Compound	Space group	System	Functional	Remark	Result
rubidium palladium oxide (Rb2PdO2)	Immm	(010)-oriented surface, slab thickness = 12.3 Å	HSE06	-	surface energy σ 0.74 J m-2
Ga2Al2PSb3 (010) surface	Cm	slab thickness = 8.4 Å	r2SCAN	-	VBM depth below vacuum 5.09 eV
La-Fe compound La2Fe3	P-3m1	(10-10)-oriented surface, slab thickness = 3.5 Å	PBEsol	-	near-Fermi-level density of states (DOS, window half-width ≈ 0.2 eV) 0.658 states/eV per atom; degree of spin polarisation around EF -24.60 %; maximum site-projected spin moment 2.251 μ_B
Mg-Y-Pd-Al compound MgY2Pd3Al4	P-4m2	neutral vacancy on the Y sublattice (VY), 40-atom simulation cell	HSE06	-	near-Fermi-level density of states (DOS, window half-width ≈ 0.4 eV) 0.469 states/eV per atom
Ca5In	P4/mmm	Ag substituting for In, 1 in 4	LDA	-	substitution energy E_sub 0.59 eV
yttrium scandium oxide (Y3ScO6)	R-3	Au dopant on a Sc site (AuSc) (site 1 of 2), 1 out of 4	PBEsol	-	net spin magnetic moment per cell 2 μ_B; maximum site-projected spin moment 0.847 μ_B
hafnium zirconium niobium nitride (Hf2ZrNbN4)	R-3m	(11-20)-oriented surface, slab thickness = 6.3 Å	HSE06	doubtful: it includes the strain energy of another functional's geometry	surface energy σ 2.76 J m-2
La-Rh compound La4Rh3	I-43d	neutral La-on-Rh antisite (LaRh), 28-atom simulation cell	HSE06	-	near-Fermi-level density of states (DOS, window half-width ≈ 0.4 eV) 0.588 states/eV per atom
calcium lanthanum gallium silicide (CaLaGaSi)	Amm2	-	HSE06	-	near-Fermi-level density of states (DOS, window half-width ≈ 0.4 eV) 0.365 states/eV per atom
V3AsN (110) surface	Cmcm	slab thickness = 5.9 Å	r2SCAN+D3(BJ)-ATM	-	near-Fermi-level density of states (DOS, window half-width ≈ 0.2 eV) 0.751 states/eV per atom
Co-Fe compound CoFe	-	(110)-oriented slab, approximately 8 Å thick, with Pt on the outermost Fe sites	LDA	-	near-Fermi-level density of states (DOS, window half-width ≈ 0.2 eV) 1.226 states/eV per atom; degree of spin polarisation around EF -64.28 %; maximum site-projected spin moment 2.654 μ_B
yttrium scandium aluminum nitride (YSc2Al2N5)	C2/m	-	r2SCAN	-	average distance between Y and its 6 nearest neighbours 2.316 Å